Task: estimate the optB86b-vdW result for V4TiNbGa4 (space group P4/m) (remark: doubtful: it includes the strain energy of another functional's geometry).
Answer: mixing energy relative to V2NbGa2 and V2TiGa2 in the P4/mbm structure -2.358 meV/atom